Computed values

formula	symmetry	theory	result
monoclinic Tl₂BaMnBr₆	P2₁/c	r2SCAN+U+rVV10	Tl 6s electron count per atom (filled states) 2.0; band center ε_6s − E_VBM of occupied Tl states -3.35 eV; Tl 6p electron count per atom (filled states) 0.9; Ba 5p electron count per atom (filled states) 6.0; band center ε_5p − E_VBM of occupied Ba states -11.66 eV; Mn 3d electron count per atom (filled states) 5.2
C12H23N2P	Cmc21	r2SCAN+rVV10	N 2p electron count per atom (filled states) 3.8; band center ε_2p − E_VBM of occupied N states -4.35 eV